Simulation summary

- bcc Co: LAK total magnetic moment per atom 1.98 Bohr magnetons per atom; vs experiment: saturation moment per atom = 1.41 μB (bcc)
- Pb2HfZrO6 (P4/mmm): SevenNet-l3i5 (machine-learned potential) bulk modulus K 159 GPa
- Ti₃Zr₂Hf₂N₇ (R3m, rhombohedral), (0001) in-plane biaxial strain of +0.75%: PET-OMAD-S (machine-learned potential) mean atomic volume 10.7 Å³ per atom
- WVCN (R3m, rhombohedral), +1% [0001] uniaxial strain: PW91 mean atomic volume 10.0 Å³ per atom